DFT results

According to r2SCAN+rVV10, Ga4SnO8 in P2/m has an atomic volume of 11.3 Å^3/atom.

According to r2SCAN meta-GGA, AgInSe2 in R-3m has a density of 7.00 g/cc, an energy relative to the most stable decomposition products of 66 meV per atom, an atomisation energy per atom of 3.05 eV/atom and a N(EF) of 0.15 per eV per atom. As measured, AgInSe2 (I-42d) has a cohesive energy of 3.122 eV per atom (heat of atomization). As measured, AgInSe2 (chalcopyrite, I-42d) has a density of 5.81 g/cm³ (X-ray).

According to r2SCAN+rVV10, MgMnGeTe3 in Pmn21 has an elastic shear modulus of 18 GPa and an E of 44 GPa.

At the r2SCAN+rVV10 level, Ga5BiP4 in P-3m1 shows an atomic volume of 20.2 Å^3/atom.

At the the learned potential PET-MAD, at its own relaxed structure and not DFT's level, CaRhBi in Pnma shows a MLIP-relaxed volume of 22.87 Å^3/atom, a MLIP formation energy (MLIP-relaxed structures) of -0.640 eV/atom and a ΔE_MLIP vs. competing phases (all phases MLIP-relaxed) of 45 meV per atom.

At the r2SCAN+rVV10 level, ScOs2As in Fm-3m shows a calculated Eg of 0.00 eV.

According to GGA-PBEsol, Mg2ScTi2VN6 in P3m1 has a density of 4.67 g/cc, an energy relative to the most stable decomposition products of 32 meV per atom and a N(EF) of 0.25 per eV per atom.

At the r2SCAN meta-GGA level, FeCoGe2 in P6/mmm shows a net magnetization of 0.49 μB/atom.

At the r2SCAN meta-GGA level, tetragonal zinc orthotitanate shows an elastic shear modulus of 66 GPa and an E of 175 GPa.

According to vdW-DF-cx, CdI2-type germanium disulfide has a net magnetization of 0.00 μB/atom.

According to r2SCAN+U, Ca2NiMoO6 in C2/m has a density of 4.79 g/cc and an energy relative to the most stable decomposition products of 34 meV per atom.

According to r2SCAN+D3, NbCo2 in I4/mmm has a formation energy of -0.04 eV/atom. As measured, NbCo2 (Fd-3m) has a formation enthalpy of -13.7 kcal/mol (298 K).